Calculated properties

crystal & space group & system & method & shortest helium-titanium distance [angstrom] & shortest helium-carbon distance [angstrom] \\
\hline
titanium monocarbide (TiC) & #225 & He at an interstitial site, other low-energy position, He in place of a host C pushed off-site, He neighbors Ti ×6 and C ×4, He offset 0.43 Å from the nearest regular C lattice site & DFT (r2SCAN) & 2.14 & 2.51 \\